DFT results

Task: estimate the GGA-PBE result for SrPbZrTiO6 (Pmm2) (+3% uniaxial strain along [001], other dimensions held).
Answer: calculated band gap 2.4 eV

Q: What does HSE06@PBE give for B2NAs (Amm2)?
A: The calculated band gap is 1.1 eV.